Y2ZnSn [P-1], In substituting for Sn, 1 in 8 by BEEF-vdW (remark: doubtful: it includes the strain energy of another functional's geometry) -> substitution energy 0.8 eV
Zn2KBO3Br2 [R32], neutral Cu at an interstitial site (Cu(i)), 36-atom cell by r2SCAN -> largest shift of a host atom 1.823 Å
Al8As7Sb [Pmm2], Si dopant on an Al site (Si(Al)) (site 6 of 6), 1 in 16 by r2SCAN (remark: doubtful) -> substitution energy 2.0 eV
tungsten rhenium sulfide WReS4 [Pmmn] by vdW-DF3-opt2 -> formation energy -0.7 eV per atom
ScNi2Zn [P4/mmm], (110) surface, 4.4 Å film by PBEsol -> surface energy 1.4 J/m²
scandium zirconium nitride Sc2ZrN3, (001)-oriented film, about 10 Å thick ({110} on the underlying cubic axes), with Y for the outermost Sc by HISS -> work function 3.1 eV
CdCl2-type nickel dioxide by HSE06+D3 -> theoretical smallest direct gap 2.931 eV
intermetallic Hf5Ru4In (101) [P4/mmm], 9.4 Å film by HSE06 -> density of states within about 0.2 eV of the Fermi level 0.456 states/eV per atom
Cs2K2OsO4 [C2/m] by MACE-MPA-0 (machine-learned potential) (remark: without LO-TO splitting) -> highest zone-center phonon 651 cm⁻¹
manganese cobalt boride MnCoB2 [Pmc2_1], neutral missing Mn atom (V(Mn)), 32-atom cell, from the pure elements by HSE06 (remark: doubtful: it includes the strain energy of another functional's geometry) -> formation energy 0.8 eV
intermetallic SrRu2IrGa4 [R-3m], Mn dopant on an Ir site (Mn(Ir)), 1 in 4 by r2SCAN (remark: doubtful) -> substitution energy 0.3 eV
GaIn3N2As2 [Amm2], neutral missing In atom (V(In)) (site 1 of 2), 32-atom cell, from the pure elements by PET-OMat-S (machine-learned potential) -> formation energy 2.5 eV
yttrium osmium bromide Y4OsBr4 [C2/c], Re dopant on an Os site (Re(Os)), 1 in 4 by r2SCAN+rVV10 (remark: doubtful: it includes the strain energy of another functional's geometry) -> substitution energy 0.9 eV
titanium cobalt germanide Ti4Co7Ge6 [Im-3m], Al dopant on a Co site (Al(Co)) (6-fold site), 1 in 14 by PBEsol -> substitution energy 2.9 eV
intermetallic MoRhCo2 (11-20) [P3m1], 4.0 Å film by SOGGA -> theoretical band gap 0.0 eV
intermetallic CrCo3 (111) [Pm-3m], 4.0 Å film by PET-OMat-S (machine-learned potential) -> surface energy 2.4 J/m²